First-principles data

## ordered Na₀.₅Li₀.₅BeAs [P-3m1, No. 164], neutral Be self-interstitial (Beᵢ), supercell size: 54 atoms, reference: pure elements
r2SCAN meta-GGA results
formation energy: 3.20 eV

## InAl₂B₃N₆ [Cm, No. 8], neutral B self-interstitial (Bᵢ), supercell size: 36 atoms, reference: pure elements
HSE06 hybrid DFT results
remark: doubtful: it includes the strain energy of another functional's geometry
formation energy: 2.15 eV

## WRuO₄ [Cmmm, No. 65], neutral O vacancy (V_O) (next to 2 Ru and 1 W), supercell size: 24 atoms, reference: pure elements
revTPSS results
remark: doubtful: it includes the strain energy of another functional's geometry
formation energy: 4.11 eV

## CaMg₆Cu₆ [C2/m, No. 12], neutral Cu vacancy (V_Cu) (site 1 of 2), supercell size: 26 atoms, reference: pure elements
HSE06 hybrid DFT results
remark: doubtful: it includes the strain energy of another functional's geometry
formation energy: 1.01 eV

## Pb₇S₄Se₃ [C2/m, No. 12], neutral S on the Se site (S_Se) (site 1 of 2), supercell size: 42 atoms, reference: pure elements
r2SCAN meta-GGA results
formation energy: -0.01 eV

## SrLaAg₂Ge₂ [P-3m1, No. 164], neutral interstitial C (Cᵢ), supercell size: 24 atoms, reference: pure elements
HSE06 hybrid DFT results
remark: doubtful: it includes the strain energy of another functional's geometry
formation energy: 2.09 eV

## Pd₅In₆ [C2/m, No. 12], neutral In vacancy (V_In) (12-fold site), Pd-rich limit, 33-atom supercell
HSE06 hybrid DFT results
remark: doubtful: it includes the strain energy of another functional's geometry
formation energy: 0.31 eV

## NbMoPt14 [P4/mmm], neutral N interstitial, 32-atom cell, from the pure elements
r2SCAN meta-GGA results
formation energy: 2.37 eV